DFT results

aluminium arsenide (F-43m, cubic) (under (111)[1-10] shear, all other stress components relaxed) was studied in r²SCAN, where its interatomic distance of the most elongated Al-As neighbor pair at 38.5% applied shear strain equals 2.551 Å.